r2SCAN+rVV10 run on Fm-3m Ag(110) on C2/c SrGa4O7(110) finished: d_min (film–substrate) = 2.21 Å, potential step due to the interface dipole = 0.0951 eV
r2SCAN+rVV10 run on Fm-3m Pt(100) on Pm-3m KNiF3(100) (remark: this method failed a lab check: work of separation) finished: interfacial work of separation = 1.01 J m⁻²
r2SCAN+rVV10 with HSE06 band edges run on rhombohedral Ga2O3(0001)/rhombohedral Bi2Te3(0001) heterostructure finished: VBO (Ga2O3 relative to Bi2Te3) = -2.07 eV, CBO (Ga2O3 relative to Bi2Te3) = 2.30 eV
r2SCAN+rVV10 run on RuAl(110) on HfO2(001) (baddeleyite structure) (remark: this method failed a lab check: a work of adhesion's change between two substrates) finished: interfacial work of separation = 1.85 J m⁻², W_adh (upper limit 2 × metal surface energy) = 1.85 J m⁻², wetting angle θ = 108 °
r2SCAN+rVV10 with HSE06 band edges run on Fm-3m Pt(111) on Fddd InOF(011) (remark: this method failed a lab check: a barrier's change between two metals on one substrate) finished: n-type Schottky barrier height = 0.700 eV, p-type Schottky barrier height = 2.44 eV
r2SCAN+rVV10 run on Im-3m Ta(111) on P-3m1 SrMg2Bi2(0001) finished: d_min (film–substrate) = 2.82 Å, potential step due to the interface dipole = 1.04 eV
a dielectric-dependent hybrid + spin-orbit coupling run on interface of La0.5Bi0.5InO3 with BaTiO3 (substrate: KTaO3(001)) (remark: this method failed a lab check: barrier for electrons) finished: CBO (BaTiO3 relative to La0.5Bi0.5InO3) = -1.62 eV
r2SCAN+rVV10 with HSE06 band edges run on Fm-3m Pd(111) on P41212 SiO2(101) (remark: this method failed a lab check: a barrier's change between two metals on one substrate) finished: n-type Schottky barrier height = 3.70 eV, p-type Schottky barrier height = 3.86 eV [observed: Pd on SiO2 (amorphous): Schottky barrier for electrons 4.2 eV (film)]
r2SCAN+rVV10 run on cubic HfC(100)/orthorhombic antiperovskite Ba3GeO(010) interface finished: d_min (film–substrate) = 2.09 Å, potential step due to the interface dipole = 2.18 eV
r2SCAN+rVV10 with HSE06 band edges run on α-SnWO4(010)/hexagonal ZnO(11-20) heterostructure finished: VBO (SnWO4 relative to ZnO) = 0.847 eV, CBO (SnWO4 relative to ZnO) = 0.103 eV
r2SCAN+rVV10 run on hexagonal Mg(0001)/MAX-phase Ti2AlN(0001) interface finished: interfacial work of separation = 2.66 J m⁻², d_min (film–substrate) = 2.77 Å, ΔΦ (Mg relative to Ti2AlN) = -1.03 eV
r2SCAN+rVV10 run on zircon-type ZrSiO4(100)/tetragonal Bi2O2Se(101) interface finished: interfacial work of separation = 0.335 J m⁻², d_min (film–substrate) = 2.72 Å, potential step due to the interface dipole = -0.0145 eV